Simulation summary

HSE06 (relaxed in HSE06) predicts that amorphous InGaZnO4 with one O atom replaced by N (O site originally coordinated by Ga (1.92 Å) and three Zn (1.94, 1.99 and 2.06 Å)) (remark: a learned potential made the glass; not checked against measurements, and a related check on crystals missed; one site in one model) has a correlation energy U including structural relaxation of -0.31 eV.